First-principles data

| formula | case | functional | remark | log10 of the reactive sticking probability at 300 °C, assuming no blocking by the layer |
|---|---|---|---|---|
| elementary step MoCl4* → MoCl3* + Cl* on O-covered Mo(110) with 6.2 preadsorbed O atoms per nm² | periodic surface cell of 1.12 square nanometres | harmonic transition-state theory on optB88-vdW//rev-vdW-DF2 | the same calculation in rev-vdW-DF2 missed its lab check on clean surfaces' barriers; the layer rearranges into a higher form than its reference, and a lower one may exist; may be too fast, as any rise to the separated fragments isn't counted | 0.0 |